Within DFT-r2SCAN, tetragonal Y3Co2In (No. 123) is found to have an E_f of -0.30 eV/atom. monoclinic Na2Li2PbO4 (No. 12) was studied in DFT-r2SCAN, where its E_f equals -1.63 eV/atom.